First-principles data

| Crystal | Case | Functional | Remark | log10 of the back-reaction rate constant in s⁻¹ at 400 °C |
|---|---|---|---|---|
| bare W(110) | reaction WCl5 → WCl4* + Cl* at a full inhibitor layer of (dimethylamino)trimethylsilane (bound by SiMe3(NMe2) → SiC5H14N* + ½ H2; 2.0 per nm²), less one molecule per cell,, 1.48 nm² cell, gas at 10 Pa | transition-state theory on r²SCAN+rVV10 | not checked against measurements; from a constrained structure, not a true saddle; other bonds change too; with estimated vibrations | 8.0 |
| a-HfO$_{2}$ with a surface OH coverage of 6.7 per nm² | reaction O-H* + MoCl5 → O-MoCl4* + HCl at a full inhibitor layer of acetic acid (bound by AcOH + OH* → C2H3O2* + H2O; 6.7 per nm²), less one molecule per cell,, surface cell area 1.19 nm², p = 10 Pa | transition-state theory on optB88-vdW//r²SCAN+rVV10 | not checked against measurements; a surface atom is drawn up, over an unknown barrier; from a constrained structure, not a true saddle; one patch of a glass that a learned potential made; other bonds change too; with estimated vibrations | -10.0 |